Computed values

## Ru (20-21) GB + 2 O (interstitial, sites 1 and 3)
LDA (SIESTA, unrelaxed, minimal basis) results
RA: 0.4173 fΩ m²

## a Σ11(113) grain boundary in Ir with Cl in hole 1
LDA (SIESTA, on a learned potential's structure, single-ζ) results
RA: 0.6722 fΩ m²